Calculated properties

Crystal  System  Method  Result
second transition state of attack by aqueous H3PO4 with H3O⁺ on the SiO2 model cluster Si(OH)3-OSi(OH)3 (Si–O cleavage pathway)  3 further explicit waters, etchant at 1 mol/L, its parts already together, associative path; at this point: Si-O breaks and 2 H transfers  B3LYP-D4/C-PCM  Si-O bond distance (bond to the leaving group) 1.891 Å; imaginary frequency magnitude 534 cm^-1
the second transition state in the aqueous cleavage of the Si-O bond of Si(OH)3-OSiH3 (a cluster model of SiO2) by HF2⁻  4 further explicit waters, etchant at 1 mol/L, associative path; at this point: Si-O breaks and H transfer  B3LYP-D4/C-PCM  Si-O bond distance (bond to the leaving group) 2.171 Å; imaginary frequency magnitude 154 cm^-1
the third intermediate in the aqueous cleavage of the Si-O bond of Si(OPO(OH)2)(OSiH3)2-OSiH3 (a cluster model of SiO2) by H3PO4  3 further explicit waters, etchant at 1 mol/L, associative path; at this point: adduct  B3LYP-D4/C-PCM  Si-O bond distance (bond to the leaving group) 1.906 Å
third transition state in the aqueous cleavage of the Si-O bond of SiF2-O in the ring SiF2O(SiH2O) (a cluster model of strained SiO2) by water  3 further explicit waters, in pure water, associative path; at this point: Si-O breaks and H transfer  B3LYP-D4/C-PCM  Si-O bond distance (bond to the leaving group) 1.976 Å; imaginary frequency magnitude 308 cm^-1
fourth intermediate in the aqueous cleavage of the Si-O bond of Si(NHSiH3)2(OH)-OSiH3 (a cluster model of silicon oxynitride) by HF with H3O⁺  3 further explicit waters, etchant at 1 mol/L, its parts already together, associative path; at this point: adduct  B3LYP-D4/C-PCM  Si-O bond distance (bond to the leaving group) 1.882 Å; new Si–F bond length 1.703 Å; angle of the new bond relative to the bond to the leaving group 85 degrees
the first intermediate in the aqueous cleavage of the Si-O bond of SiF3-OH by water  3 further explicit waters, in pure water, associative path; at this point: adduct  B3LYP-D4/C-PCM  Si-O bond distance (bond to the leaving group) 1.656 Å
second intermediate in the aqueous cleavage of the Si-O bond of SiF3-OAs(OH)2 (a cluster model of arsenic-doped oxide) by water (helped by H3PO4)  3 further explicit waters, etchant at 1 mol/L, associative path; at this point: adduct  B3LYP-D4/C-PCM  Si-O bond distance (bond to the leaving group) 1.671 Å
water-solvated Si(OSiH3)2(OCH3)-OSiH3  before any attack on the bond shown by the dash  B3LYP-D4/C-PCM  Si-O bond distance (bond to the leaving group) 1.622 Å
intermediate 2 of the aqueous Si(OH)3-OSi(OH)3 + HF reaction (Si-O bond breaking, cluster model of SiO2)  3 further explicit waters, etchant at 1 mol/L, associative path; at this point: adduct  B3LYP-D4/C-PCM  Si-O bond distance (bond to the leaving group) 1.897 Å; new Si–F bond length 1.698 Å; angle of the new bond relative to the bond to the leaving group 180 degrees
first transition state in the aqueous cleavage of the Si-O bond of Si(OH)3-OH by HF2⁻  3 further explicit waters, etchant at 1 mol/L, associative path; at this point: Si-F forms and H transfer  B3LYP-D4/C-PCM  Si-O bond distance (bond to the leaving group) 1.656 Å; imaginary frequency magnitude 186 cm^-1; interatomic distance r(Si-F) for the developing bond 2.177 Å; ∠(forming bond, bond to LG) 85 degrees
second intermediate in the aqueous cleavage of the Si-O bond of SiF-O at a corner of the cage Si4O6, whose other corners bear H (a cluster model of SiO2) by HF2⁻  3 further explicit waters, etchant at 1 mol/L, associative path; at this point: adduct  B3LYP-D4/C-PCM  Si-O bond distance (bond to the leaving group) 1.866 Å
second TS in the Si-O bond-breaking reaction of the SiO2 model cluster Si(OH)3-OSi(OH)3 with HF2⁻(aq)  3 further explicit waters, etchant at 1 mol/L, associative path; at this point: H transfer  B3LYP-D4/C-PCM  Si-O bond distance (bond to the leaving group) 1.894 Å; imaginary frequency magnitude 103 cm^-1
second transition state in the aqueous cleavage of the Si-O bond of Si(C3H7)(OH)2-OSiH3 (a cluster model of a low-k film or a silane's monolayer) by OH⁻  3 further explicit waters, etchant at 1 mol/L, associative path; at this point: Si-O breaks  B3LYP-D4/C-PCM  Si-O bond distance (bond to the leaving group) 2.245 Å; imaginary frequency magnitude 170 cm^-1
the first transition state in the aqueous cleavage of the Si-O bond of Si(OH)-O at a corner of the cage Si4O6, whose other corners bear H (a cluster model of SiO2) by HF2⁻  3 further explicit waters, etchant at 1 mol/L, associative path; at this point: Si-F forms  B3LYP-D4/C-PCM  Si-O bond distance (bond to the leaving group) 1.670 Å; imaginary frequency magnitude 125 cm^-1; interatomic distance r(Si-F) for the developing bond 2.263 Å; ∠(forming bond, bond to LG) 80 degrees
first reaction intermediate formed when the HF2⁻ ion cleaves the Si-O bond of SiF3-OSi(OH)2F (a model cluster for SiO2) in aqueous solution  3 further explicit waters, etchant at 1 mol/L, associative path; at this point: adduct  B3LYP-D4/C-PCM  Si-O bond distance (bond to the leaving group) 1.646 Å
third intermediate in the aqueous cleavage of the Si-O bond of SiF3-OSiH3 (a cluster model of SiO2) by HF with HCl  3 further explicit waters, etchant at 1 mol/L, its parts already together, associative path; at this point: adduct  B3LYP-D4/C-PCM  Si-O bond distance (bond to the leaving group) 1.896 Å